Computed values

Formula	Space group	Functional	Remark	Result
tetragonal AuScLa2	P4mm, no. 99	vdW-DF	-	volume per atom 29.6 Å³ per atom
rhombohedral Al4CoIr2	R-3m, no. 166	optPBE-vdW	-	average DOS within approximately ±0.2 eV of the Fermi level 0.556 states/eV per atom
trigonal Ga3NPSb	P3m1, no. 156	r2SCAN	doubtful	average DOS within approximately ±0.2 eV of the Fermi level 0.134 states/eV per atom
triclinic ordered ZnPSe2.5S0.5	P1, no. 1	rVV10	-	incompressibility 32 GPa